Calculated properties

SCAN gives W2N [I4_1/amd, tetragonal] a density of states within about 0.2 eV of the Fermi level of 0.542 states/eV per atom.
DFT-r2SCAN predicts that wurtzite MgTe (+1% biaxial strain parallel to (0001), zero out-of-plane strain) has a mean electron mass of 0.19 electron masses.
DFT (LDA) gives a 2D slab of Zr2PtSe6 (in the HfZr2Se6 lattice) an electron affinity of 5.0 eV.
DFT-PBEsol gives PtNi7Si4 [P-3m1, trigonal] (at p = 5 GPa) a calculated band gap of 0.0 eV.
DFT-PBE gives Ca2AsCl [P3m1, trigonal] (ε_biax = -1.5% in the (0001) plane) a calculated smallest direct gap of 1.745 eV.
DFT-PBEsol predicts that Pt2InSb [Pmn2_1, orthorhombic] (in the Pt2InAs lattice) has a mean distance to the nearest neighbour of 2.635 Å and a mean distance from the Sb site to its 6 nearest neighbours of 2.658 Å.
PBEsol+D3 predicts that In4Se3S [P-6m2] (remark: doubtful: it includes the strain energy of another functional's geometry) has an energy of formation of -0.5 eV per atom.
PET-OMAD-S (machine-learned potential) gives MoZrCN [P4/mmm, tetragonal] (in the HfZrCN lattice) a shear modulus (Hill average) of 111.1 GPa, a Young's modulus (Hill average) of 280.6 GPa, an elastic constant C11 of 367.9 GPa, an elastic constant C12 of 123.7 GPa, an elastic constant C13 of 98.58 GPa and an elastic constant C33 of 398.0 GPa.
Experiment gives NiFe (tetrataenite, P4/mmm) a density of 8.28 g/cm³. DFT-PBEsol gives NiFe [Pm-3m, cubic] a density of 8.623 g/cm³, a mean distance to the nearest neighbour of 2.429 Å, a lattice constant a of 2.804 Å and a mean distance from the Fe site to its 8 nearest neighbours of 2.429 Å.
DFT-PBE gives In2Ga2AlSb5 [R3m, rhombohedral] (+1.5% biaxial strain parallel to (0001), zero out-of-plane strain) a lowest optical phonon at the zone centre (negative if imaginary) of 27.60 cm⁻¹.
HSE06@PBE gives Li2LuCl5 [I4/m] (-1.5% uniaxial strain along [110]) a calculated band gap of 6.4 eV.
DFT-PBEsol predicts that tetragonal perovskite PbTiO3 (ε_biax = +2% in the (001) plane) has a hole mass (harmonic mean over directions) of 0.483 m_e.